Computed values

[r²SCAN] diffusion of the Al self-interstitial along the coincidence interface of RuAl(110) with N-terminated TiN(111), 13:21 coincidence cell, rotation angle 11.3°, TiN strained by 1.7% and -1.2% (remark: this method missed its lab check; an idealized interface; the defect's lowest form includes an antisite, and might come apart): segregation energy from the same defect in bulk RuAl (negative if bound) = -2.54 eV
[RPBE] diffusion of the pair of substitutional Cu and a vacancy on Ru sites along the Σ3 (112)[1-10] symmetric tilt grain boundary in CsCl-type RuAl (remark: not checked against measurements): segregation energy from the same defect in bulk RuAl (negative if bound) = -0.33 eV